{"formula": "CsKAl₂Si₂", "sg": "P4mm", "xc": "r2SCAN meta-GGA", "net magnetization [μB per atom]": 0.00}
{"formula": "Au₂InGaO₄", "sg": "P-3m1", "xc": "HSE06 hybrid DFT", "net magnetization [μB per atom]": 0.00}
{"formula": "silicon diarsenide (SiAs₂)", "sg": "Pnma", "xc": "r2SCAN meta-GGA", "net magnetization [μB per atom]": 0.00}
{"formula": "CsAgSiTe3", "sg": "C2/m", "xc": "r2SCAN+rVV10", "net magnetization [μB per atom]": 0.00}